BeLi2O4Si (C222_1, No. 20)
functional: r2SCAN
shear modulus: 70 GPa
Young's modulus: 174 GPa